Computed values

Q: What does DFT-r2SCAN give for Pt7Sb in Fm-3m?
A: The mass per unit volume is 19.41 g/cm3, the average nearest-neighbor distance ⟨dNN⟩ is 2.823 Å, the unit cell dimension a is 7.984 Å and the Sb-site bond length averaged over the 12 nearest neighbours is 2.823 Å.

Task: estimate the PET-OMAD-S (machine-learned potential) result for Sn3YAs4 in #221.
Answer: Hill-averaged shear modulus GH 27.03 GPa, Hill Young's modulus EH 71.99 GPa, ω_max(Γ) of the simulation cell 197.9 cm^-1, alloy formation enthalpy from the Fm-3m parent compounds SnAs and YAs 74.78 meV/atom, isotropic Poisson ratio (VRH) 0.332 and polycrystalline longitudinal sound velocity 4.060 km s⁻¹

Task: estimate the PET-MAD-S 1.6 (machine-learned potential) result for ordered Cd0.6Zn0.4S0.2Te0.8 in #8 (ε_biax = -3.6% in the (010) plane).
Answer: strain energy Es 18.85 meV/atom and average of the two in-plane principal stresses (tension taken as positive) -2.825 GPa

Q: What does r2SCAN+rVV10 give for HgSnSe2 in #186 (remark: without LO-TO splitting)?
A: The highest phonon wavenumber at q = 0 (without LO–TO splitting) is 210 cm^-1.

Q: What does HSE06+BSE give for PbCl4 in I-42m?
A: The Eb (lowest direct exciton) is 2.078 eV and the excitation energy of the lowest-lying bright excitonic state is 1.709 eV.

Task: estimate the DFT-PBEsol result for LuSc2AlN4 in R3m.
Answer: E_form -1.77 eV per atom

Q: What does PBEsol+D3(BJ) give for Ga2In2PSbAsN in #6 (remark: doubtful: it includes the strain energy of another functional's geometry)?
A: The alloy formation enthalpy from the Pm parent compounds In2Ga2PSbAs2 and In2Ga2PSbN2 is 43.73 meV/atom.

Task: estimate the r2SCAN+D3(BJ) result for Mg2PN3 in Cmc21 (+1% uniaxial strain along [001], other dimensions held).
Answer: lowest zone-center optical phonon frequency (negative if imaginary) 239.7 cm^-1, mean high-frequency relative permittivity 3.965 and n∞ (orientational average) 1.991

Q: What does DFT (LDA) give for ZnCuY in #63?
A: The N(E) within ~0.2 eV of EF is 0.653 states/eV per atom.

Task: estimate the DFT-r2SCAN result for ordered Mg0.25Zn0.75Se in #38.
Answer: conduction-band effective mass 0.16 mₑ

Task: estimate the DFT-PBEsol result for ordered Hf0.5Ti0.5As0.5P0.5 in #187 (remark: without LO-TO splitting).
Answer: highest phonon wavenumber at q = 0 (without LO–TO splitting) 403 cm^-1

Task: estimate the DFT-HSE06 result for CdSn2Pb2Te5 in #156.
Answer: E_form -0.39 eV per atom